First-principles data

As3Ga4N [P-43m] by CHGNet 0.3.0 (machine-learned potential) => hardness (Vickers, empirical estimate) 1.532 GPa, isotropic aggregate V_P 3.244 km s⁻¹, S-wave velocity of the polycrystalline material 1.393 km s⁻¹, θ_D from elastic constants 171.1 K